First-principles data

## C2H6Cd in P21/c
rVV10 results
ΔH_f: -0.1 eV atom⁻¹

## Ge7Se6Te in C2/m
r2SCAN results
ΔH_f: -0.1 eV atom⁻¹

## NbW4Mo5 in P4/mmm
HSE06 results
remark: doubtful: it includes the strain energy of another functional's geometry
ΔH_f: -0.1 eV atom⁻¹

## Sn7C3 in Cm
r2SCAN results
ΔH_f: 0.6 eV atom⁻¹

## CoPt4Ni2Cu in P4mm
PET-OMat-S (machine-learned potential) results
ΔH_f: -0.1 eV atom⁻¹

## Zr5C4O in Immm
HSE06 results
ΔH_f: -1.4 eV atom⁻¹

## UPtSn in F-43m
HSE06 results
ΔH_f: -0.9 eV atom⁻¹

## molybdenum dioxide in C2/m
PBEsol results
ΔH_f: -1.8 eV atom⁻¹
lab value: MoO2 (monoclinic, P21/c): formation enthalpy = -589 kJ/mol